With PET-OMat-S (machine-learned potential), we obtain for MoMn2Pt [P4/mmm] a bulk modulus of 110 GPa.
Calculations on RuTaHf2 [No. 123] with SevenNet-l3i5 (machine-learned potential) yield a bulk modulus of 145 GPa.